Task: estimate the ωB97X-D3(BJ) result for the gas-phase ligand exchange ScCl3 + Si(CH3)3(N(CH3)2) → Sc(N(CH3)2)Cl2 + SiCl(CH3)3.
Answer: length of the reacting Sc–Cl bond in the first reactant 2.27 Å, Mayer bond order of the reacting Sc-Cl bond in the first reactant 1.09, Hirshfeld partial charge on the Sc atom of the first reactant 0.70 e, Si–N interatomic distance for the bond undergoing reaction in the second reactant 1.74 Å, Mayer bond index for the Si-N bond that reacts in the second reactant 1.07 and Hirshfeld charge on Si in the second reactant 0.41 e